Computed values

Compound; Space group; System; Theory; Mean radial displacement of the defect's first coordination shell (positive outward) [Å]; Maximum host-atom displacement [Å]
ZrHfN₂; P4/mmm; neutral hafnium antisite on the zirconium site (Hf_Zr), 32-atom supercell; DFT (PBEsol); -0.033; 0.034
A15 Nb3Sn; Pm-3n; neutral Nb-on-Sn antisite, 32-atom cell; DFT (PBEsol); -0.024; 0.028